Task: estimate the r2SCAN+rVV10 result for the etch step (*Si)Ge(OH)3 + HCl(g) → *SiH + GeCl(OH)3(g) (HCl breaking the last Ge-Si back bond) on Si(111) surface with each topmost Si atom bonded to one H atom (computational cell spanning 1.15 nm² in the surface plane) (remark: this method missed its lab check on barriers).
Answer: E$_{act}$ (adsorbed reactants → TS) 1.64 eV, E$_{TS}$ (relative to separated reactants) 1.18 eV and activation energy of the reverse reaction starting from the adsorbed products 1.59 eV

Task: estimate the optB88-vdW//r2SCAN+rVV10 result for the reaction O-H* + MoOF4 → O-MoF4(OH)* on amorphous SiO$_{2}$ with 4.1 OH/nm² (cell footprint 1.45 nm²) (remark: r2SCAN+rVV10 missed its lab check on barriers; one patch of a glass that a learned potential made; the slab has a lower form).
Answer: surface reaction barrier starting from the adsorbed state 0.67 eV and apparent activation energy relative to the separated reactants -0.31 eV

Task: estimate the RPBE//r2SCAN+rVV10 result for the etch step (*Ge)2GeF2 + HF(g) → (*Ge)GeF3 + *GeH (HF breaking the Ge-Ge back bond; once the site has reacted with 1 HF) on Si0.5Ge0.5(100)-(2×1), with one H on each dimer atom (1.22 nm² cell) (remark: r2SCAN+rVV10 missed its lab check on barriers; one random arrangement of the alloy).
Answer: E(TS) − E(adsorbed state) 1.80 eV, E$_{TS}$ relative to the separated reactants 1.66 eV and activation energy of the reverse reaction 1.41 eV

Task: estimate the ωB97M-V//r2SCAN+rVV10 result for the reaction O-H* + MoCp2H2 → O-MoH(C5H5)2* + H2 (MoCp2H2 = bis(cyclopentadienyl)dihydridomolybdenum) on amorphous Al$_{2}$O$_{3}$ with 7.2 OH/nm² (cell footprint 1.11 nm²) (remark: r2SCAN+rVV10 missed its lab check on barriers; one patch of a glass that a learned potential made; the slab has a lower form).
Answer: surface reaction barrier starting from the adsorbed state 3.04 eV and apparent activation energy relative to the separated reactants 1.81 eV

Q: What does rev-vdW-DF2//r2SCAN+rVV10 give for the reaction N-H* + PH3 → N-PH2* + H2 on a-Si$_{3}$N$_{4}$ surface bearing 4.3 NH$_{2}$ groups and 4.3 NH groups per nm² (cell footprint 1.16 nm²) (remark: r2SCAN+rVV10 missed its lab check on barriers; its edge-sharing tetrahedra may be unusually reactive; one patch of a glass that a learned potential made; the slab has a lower form)?
A: The surface reaction barrier starting from the adsorbed state is 2.25 eV and the apparent activation energy relative to the separated reactants is 1.94 eV.

Task: estimate the r2SCAN+rVV10 result for the reaction Si-Si + NH3 → Si-NH2 + H-Si of one molecule with one Si-Si bond in SiOₓ glass (x = 1.5, simulated as Si$_{44}$O$_{66}$) (at one representative 2.33 Å bond, attacked Si coordinated to 3 O and 1 Si, leaving Si coordinated to 1 O and 3 Si at 104°, 108° and 114° to that bond) (remark: barely checked against measurements; the glass is a bond-switching model; other bonds change too; probably about 0.2 eV too low, to judge by coupled cluster on molecules; the highest of 2 saddles; includes the molecule's move from another atom, where it may react more easily).
Answer: E$_{TS}$ − E(lowest state of the molecule beside the bond) 2.69 eV